First-principles data

Task: estimate the r2SCAN+rVV10 with HSE06 band edges result for N on S's site in galena (PbS) (space group Fm-3m) (with the pure elements as reservoirs) (remark: not checked against measurements).
Answer: defect formation energy at mid-gap 3.22 eV and most stable charge state with the Fermi level at midgap -1 e

Q: What does rev-vdW-DF2 with HSE06 band edges give for Re on Al's site in GaAl7N8 (space group Cm) (an ordered alloy, on the 4b site with 4 N neighbours at a mean 1.89 Å, with the pure elements as reservoirs) (remark: not checked against measurements)?
A: The defect formation energy at mid-gap is 6.67 eV and the most stable charge state with the Fermi level at midgap is 1 e.

Task: estimate the rev-vdW-DF2 with HSE06 band edges result for gold replacing niobium in ferroelectric lithium niobate (space group R3c) (with the pure elements as reservoirs) (remark: not checked against measurements).
Answer: defect formation energy at mid-gap 11.02 eV and most stable charge state with the Fermi level at midgap 0.00 e

Task: estimate the rev-vdW-DF2 with HSE06 band edges result for gadolinium replacing bismuth in Bi1 Sb1 Te3 (space group P2/m) (an ordered alloy, with the pure elements as reservoirs) (remark: an unsure finite-size correction; the guest's 4f shell is frozen; not checked against measurements).
Answer: defect formation energy at mid-gap -2.75 eV and most stable charge state with the Fermi level at midgap 0.00 e

Q: What does r2SCAN+rVV10 with HSE06 band edges give for sodium replacing aluminum in ordered Ga0.5Al0.5Sb (space group P-4m2) (an ordered alloy, with the pure elements as reservoirs) (remark: not checked against measurements)?
A: The defect formation energy at mid-gap is 1.80 eV and the most stable charge state with the Fermi level at midgap is -2 e.

Q: What does HSE06 give for scandium replacing yttrium in YAG (YAG) (with the pure elements as reservoirs) (remark: a hybrid suits this metal reservoir poorly; not checked against measurements)?
A: The defect formation energy at mid-gap is 0.66 eV, the most stable charge state with the Fermi level at midgap is 0.00 e, the defect formation energy at the valence band maximum (q = +2) is -0.42 eV, the defect formation energy at the valence band maximum (q = 0) is 0.66 eV and the defect formation energy at the valence band maximum (q = -1) is 6.64 eV.

Q: What does rev-vdW-DF2 with HSE06 band edges give for silicon replacing phosphorus in ordered In0.5Al0.5P (space group P-4m2) (with the pure elements as reservoirs) (remark: not checked against measurements)?
A: The defect formation energy at mid-gap is 1.71 eV and the most stable charge state with the Fermi level at midgap is -1 e.

Task: estimate the HSE06 result for silicon replacing germanium in ordered GeSe0.25S0.75 (space group P-1) (an ordered alloy, on the 2i site with 3 S neighbours at a mean 2.44 Å, with the pure elements as reservoirs) (remark: not checked against measurements).
Answer: defect formation energy at mid-gap 0.33 eV, most stable charge state with the Fermi level at midgap 0.00 e, defect formation energy at the valence band maximum (q = +2) 0.23 eV, defect formation energy at the valence band maximum (q = +1) 0.23 eV and defect formation energy at the valence band maximum (q = 0) 0.33 eV

Task: estimate the HSE06 result for vanadium (V, which isn't a vacancy) on Sc's site in cubic Sc2O3 (space group Ia-3) (on the 24d site with 6 O neighbours at a mean 2.12 Å, with the pure elements as reservoirs) (remark: a hybrid suits this metal reservoir poorly; not checked against measurements).
Answer: defect formation energy at mid-gap 2.56 eV, most stable charge state with the Fermi level at midgap 0.00 e, defect formation energy at the valence band maximum (q = +2) -1.71 eV, defect formation energy at the valence band maximum (q = +1) -0.04 eV, defect formation energy at the valence band maximum (q = 0) 2.56 eV and defect formation energy at the valence band maximum (q = -1) 7.06 eV

Q: What does r2SCAN with HSE06 band edges give for the palladium interstitial in CuAu-I Ga0.5Al0.5As (an ordered alloy, with the pure elements as reservoirs) (remark: a lower state may be missing; not checked against measurements)?
A: The defect formation energy at mid-gap is 1.09 eV and the most stable charge state with the Fermi level at midgap is 0.00 e.

Q: What does r2SCAN with HSE06 band edges give for iridium replacing barium in tetragonal barium titanate (with the pure elements as reservoirs) (remark: the perfect host is probably unstable at 0 K; not checked against measurements)?
A: The defect formation energy at mid-gap is 8.10 eV and the most stable charge state with the Fermi level at midgap is 1 e.

Q: What does HSE06 give for cobalt replacing indium in indium gallium zinc oxide (space group R3m) (with the pure elements as reservoirs) (remark: a hybrid suits this metal reservoir poorly; not checked against measurements)?
A: The defect formation energy at mid-gap is 1.44 eV, the most stable charge state with the Fermi level at midgap is 0.00 e, the defect formation energy at the valence band maximum (q = +1) is 0.80 eV, the defect formation energy at the valence band maximum (q = 0) is 1.44 eV and the defect formation energy at the valence band maximum (q = -1) is 3.49 eV.

Task: estimate the HSE06 result for Pd on Ga's site in Ga3AlP4 (space group P-43m) (an ordered alloy, with the pure elements as reservoirs) (remark: a hybrid suits this metal reservoir poorly; not checked against measurements).
Answer: defect formation energy at mid-gap 2.09 eV, most stable charge state with the Fermi level at midgap -1 e, defect formation energy at the valence band maximum (q = +1) 1.87 eV, defect formation energy at the valence band maximum (q = 0) 2.24 eV, defect formation energy at the valence band maximum (q = -1) 3.23 eV and defect formation energy at the valence band maximum (q = -2) 4.61 eV

Task: estimate the HSE06 result for Pt on Mo's site in 2H-MoTe2 (space group P63/mmc) (with the pure elements as reservoirs) (remark: a hybrid suits this metal reservoir poorly; not checked against measurements).
Answer: defect formation energy at mid-gap 1.52 eV, most stable charge state with the Fermi level at midgap 0.00 e, defect formation energy at the valence band maximum (q = +1) 1.34 eV, defect formation energy at the valence band maximum (q = 0) 1.52 eV, defect formation energy at the valence band maximum (q = -1) 2.34 eV and defect formation energy at the valence band maximum (q = -2) 3.40 eV

Q: What does HSE06 give for beryllium replacing aluminum in Al7 B1 N8 (space group Cm) (an ordered alloy, on the 4b site with 4 N neighbours at a mean 1.90 Å, with the pure elements as reservoirs) (remark: not checked against measurements)?
A: The defect formation energy at mid-gap is 1.66 eV, the most stable charge state with the Fermi level at midgap is -1 e, the defect formation energy at the valence band maximum (q = +2) is -0.17 eV, the defect formation energy at the valence band maximum (q = +1) is 0.56 eV and the defect formation energy at the valence band maximum (q = -1) is 4.18 eV.

Task: estimate the r2SCAN with HSE06 band edges result for the manganese interstitial in argutite (germanium dioxide) (with the pure elements as reservoirs) (remark: a lower state may be missing; an unsure finite-size correction; not checked against measurements).
Answer: defect formation energy at mid-gap 0.85 eV and most stable charge state with the Fermi level at midgap 3 e